First-principles data

## IrIn<sub>6</sub>Se<sub>2</sub>S (P1), Sn<sub>In</sub> defect (site 6 of 6), 16.7% Sn-doped
HSE06 hybrid DFT results
remark: doubtful: the average over energy may be far from the value at the Fermi level itself, and can even change the other way
density of electronic states g(E) within roughly 0.4 eV on either side of the Fermi level: 0.092 states/eV per atom